Calculated properties

Within GGA-PBEsol, Zr<sub>2</sub>Mo<sub>3</sub>WO<sub>16</sub> (P1) is found to have a median of the energy distribution of optical transitions of 6.404 eV and an enthalpy of mixing ΔH<sub>mix</sub> from the C2/c end members ZrMo<sub>2</sub>O<sub>8</sub> and ZrW<sub>2</sub>O<sub>8</sub> of 2.276 meV per atom.
Al6AsN5 (P31m) was studied in SG4, where its median of the energy distribution of optical transitions equals 6.599 eV and its enthalpy of mixing ΔH<sub>mix</sub> from the P63mc end members AlN and AlAs equals 148.2 meV per atom.
rock-salt magnesium telluride was studied in SCAN, where its median of the energy distribution of optical transitions equals 4.816 eV.
Substitutional arsenic on the tantalum site (AsTa) in cubic perovskite KTO (25% As-doped) was studied in r²SCAN (remark: doubtful: two programs disagree under PBEsol), where its median of the energy distribution of optical transitions equals 7.299 eV.
Within r²SCAN, substitutional zinc on the cadmium site (ZnCd) in NiCdF<sub>6</sub> (R-3) (substituted fraction x = 1/4) (remark: doubtful: two programs disagree under PBEsol) is found to have a median of the energy distribution of optical transitions of 4.065 eV.
Within HSE, BaTiAsPO<sub>8</sub> (P3) is found to have a median of the energy distribution of optical transitions of 10.90 eV.
Within r2SCAN+rVV10, MgTeMoO6 (P21212) is found to have a median of the energy distribution of optical transitions of 7.292 eV.
Within DD-RSH-CAM, ordered Sc<sub>0.375</sub>Ga<sub>0.625</sub>N (I-4m2) is found to have a median of the energy distribution of optical transitions of 7.714 eV.